Simulation summary

AlLa₃Mg, (001)-cut slab, ~11 Å thick ({110} of the parent tetragonal lattice); HSEsol; calculated band gap: 0.00 eV
NbCoGe [Pnma]; HSE06; calculated band gap: 0.00 eV
PtMg₂SrGe [I4mm, No. 107], (100) slab, film 4.4 angstroms in thickness; PBEsol; calculated band gap: 0.00 eV
InRh₄Se₈ [F4̄3m, No. 216], (001) slab, film 10.5 angstroms in thickness; LDA; calculated band gap: 0.00 eV
Y4CuZn2Ga [R-3m], (11-20) surface, 4.9 Å film; HSE06; calculated band gap: 0.00 eV
Ti₃Pb₂O₈ [C2/m, No. 12]; GW (G0W0@r2SCAN); calculated band gap: 3.59 eV
scheelite-type VLuO₄, (101) slab, film 13.5 angstroms in thickness; r2SCAN; calculated band gap: 3.13 eV; vs measured: bulk VLuO4 (I41/amd): band gap 3.8 eV (single crystal)
HgCd₂Te₃ [Cc, No. 9]; evGW0@r2SCAN; calculated band gap: 0.90 eV
BaMnP2Se8 [P-3], (11-20) surface, 9.1 Å film; PBEsol; calculated band gap: 0.00 eV
Ni₂Fe₃ [Pmna, No. 53]; HSE06; calculated band gap: 0.00 eV
Rh₂Sb [Pnma, No. 62], (100) slab, film 11.4 angstroms in thickness; HSE06; calculated band gap: 0.00 eV
SnCu₃ [P6₃/mmc, No. 194], (112̄0) slab, film 13.7 angstroms in thickness; HSE06; calculated band gap: 0.00 eV; vs measured: bulk SnCu3 (phase not stated): band gap 0 eV (a metal, no gap)
Cu₃Ag₅ [C2/m, No. 12], (100) slab, film 4.5 angstroms in thickness; r2SCAN; calculated band gap: 0.00 eV
CdBa₂B₂O₆, (100)-cut slab, about 8 Å thick, with lead in place of the outermost barium; HSE12s; calculated band gap: 3.95 eV
Hf3N4 [R-3m], (11-20) surface, 8.5 Å film; HSE06; calculated band gap: 1.70 eV; vs measured: bulk Hf3N4 (cubic Th3P4 type, I-43d): band gap 1.8 eV (nearly direct; spectroscopy combined with theory, soft X-ray spectroscopy)
AlCo₂Sc [Pm3̄m, No. 221]; HSE12s; calculated band gap: 0.00 eV
Ta2WMn [Pmma], (100) surface, 8.9 Å film; HSE06; calculated band gap: 0.00 eV
SrB₂C₂ [I4/mcm, No. 140], (101) slab, film 8.9 angstroms in thickness; LAK; calculated band gap: 0.66 eV
Ni₂Co [Immm, No. 71]; HSE06; calculated band gap: 0.00 eV
Ni₃PdCo [Cm, No. 8], (010) slab, film 3.8 angstroms in thickness; r2SCAN; calculated band gap: 0.00 eV
GaNb₂B [P6₃/mmc, No. 194]; BEEF-vdW; calculated band gap: 0.00 eV
Hf2CN4 [P-3m1], (10-11) surface, 14.2 Å film; HSE06; calculated band gap: 3.72 eV
Au₅Hf [Cmmm, No. 65]; PBEsol; calculated band gap: 0.00 eV
Pt4TiSi3 [Cmm2]; HSE06; calculated band gap: 0.00 eV
Fe2NiAs [I-4], (110) surface, 12.9 Å film; HSE06; calculated band gap: 0.00 eV
Al₅NiPt₃ [P3m1, No. 156], (112̄0) slab, film 6.2 angstroms in thickness; r2SCAN; calculated band gap: 0.00 eV
Rh₈Nb [I4/mmm, No. 139]; r2SCAN+rVV10; calculated band gap: 0.00 eV
ordered Cs₀.₅Rb₀.₅NaS [P4mm, No. 99]; LDA; calculated band gap: 2.09 eV
Cu₃Si [Pm3̄m, No. 221], (111) slab, film 10.4 angstroms in thickness; OFR2; calculated band gap: 0.00 eV
Zn₃Au₂ [P3̄m1, No. 164], (112̄0) slab, film 8.6 angstroms in thickness; r2SCAN+D3(BJ); calculated band gap: 0.00 eV
Bi₂Mg₆N [Fm3̄m, No. 225]; HSE06; calculated band gap: 0.00 eV
AlCo₂Si, (110)-cut slab, ~8 Å thick, indexed on the ordered crystal's axes; HSE06; calculated band gap: 0.00 eV